DFT results

compound & functional & remark & log10 of the forward rate constant in s⁻¹ (200 °C) & log10 of the forward rate constant in s⁻¹ (300 °C) & log10 of the forward rate constant in s⁻¹ (400 °C) \\
\hline
reaction Ti(cyclo[CCHCHCHCH])* → Ti* + cyclo[CCHCHCHCH]* on Si-terminated C54-TiSi2(111) & harmonic transition-state theory on optB88-vdW//rev-vdW-DF2 & the same calculation in rev-vdW-DF2 missed its lab check on barriers & -10.0 & -5.8 & -2.9 \\